First-principles data

Task: estimate the r2SCAN meta-GGA result for orthorhombic YZrCo8B2 [Cmmm, #65].
Answer: main component V_zz of the EFG tensor at B -0.46 ×10²¹ V/m², EFG asymmetry parameter η at the B site 0.45, B quadrupolar coupling constant C_Q (absolute value) 0.452 MHz and highest-frequency B NQR line 0.234 MHz

Task: estimate the r2SCAN meta-GGA result for monoclinic Ba3Ag4Ge2 [C2/m, #12].
Answer: mean atomic volume 29 A^3/atom

Q: What does r²SCAN+U+rVV10 give for monoclinic K2MoBr5Cl [C2, #5]?
A: The distance between the nearest molybdenum and chlorine atoms is 2.37 Å, the distance between the nearest molybdenum and bromine atoms is 2.53 Å and the distance between the nearest potassium and bromine atoms is 3.40 Å.

Task: estimate the r2SCAN meta-GGA result for monoclinic Y6BiAs2P3 [C2/m, #12].
Answer: free-carrier plasma frequency 1.81 eV, square root of the mean-square Fermi velocity 5.49 ×10⁵ m/s, product of resistivity and mean free path 86.3 ×10⁻¹⁶ Ω m², smallest principal plasma frequency 1.74 eV, maximum Drude plasma frequency 1.94 eV and ρλ product along the best axis 77.5 ×10⁻¹⁶ Ω m²

Q: What does r2SCAN meta-GGA give for orthorhombic ScTiIn [Cmcm, #63]?
A: The ΔH_f is -0.3 eV/atom.

Q: What does r²SCAN+rVV10 give for monoclinic CoPd2Te6 [C2/m, #12]?
A: The absorption cross section per unit volume of a small sphere in water from 400 to 700 nm is 15 μm²/μm³ and the absorption cross section per unit volume of a small sphere in water from 700 to 1350 nm is 3.8 μm²/μm³.

Task: estimate the r2SCAN meta-GGA result for rhombohedral Am6HfO12 [R-3, #148].
Answer: orbital-resolved DOS at E_F for Am 6d (eV⁻¹ per Am atom) 0.039, orbital-resolved DOS at E_F for Am 5f (eV⁻¹ per Am atom) 1.38, orbital-resolved DOS at E_F for Hf 5d (eV⁻¹ per Hf atom) 0.026 and orbital-resolved DOS at E_F for O 2p (eV⁻¹ per O atom) 0.14

Task: estimate the r2SCAN meta-GGA result for orthorhombic Ca3ZnAl4 [Pmmn, #59].
Answer: unscreened Drude ħω_p 2.64 eV, lowest of the three principal unscreened plasma energies 1.72 eV, lowest plasmon frequency 12.04 eV, plasmonic quality factor −ε_1/ε_2 at 633 nm 0.07, percentage of solar radiation absorbed by an opaque slab 44 % and luminous transmittance T_lum for a 10 nm thin film 22 %